ordered RaTe0.5Se0.5 (R-3m); r2SCAN+rVV10; density 6.34 g/cm³; energy above competing phases 11 meV/atom; cohesive energy 4.23 eV/atom
NaBa3SbO6 (R-3c); r2SCAN; density 5.94 g/cm³; energy above competing phases -104 meV/atom; cohesive energy 4.96 eV/atom
Ba3Ir2Ga (P6_3/mmc); r2SCAN; density 7.78 g/cm³; energy above competing phases -1 meV/atom; cohesive energy 4.29 eV/atom; states at Fermi level 0.59 per eV per atom
PdZnP (Pnma); r2SCAN; density 5.96 g/cm³; cohesive energy 3.21 eV/atom; states at Fermi level 0.258 per eV per atom